## Al_Ga near the a-Al2O3/a-InGaZnO4 interface, z = 2.6 Å into amorphous InGaZnO4, with z = 0 at interface 2
HISS results
remark: one site in one model; shallow levels aren't counted
stable charge state across the a-InGaZnO4 band gap: 0.00 e

## C on O's site with added F near the interface of amorphous SiO2 on amorphous InGaZnO4 (model 2), 3.7 Å into the amorphous InGaZnO4 from interface 1
r²SCAN results
remark: one site in one model; shallow levels aren't counted; includes a wider rearrangement of the stack
stable charge state across the a-InGaZnO4 band gap: 5 e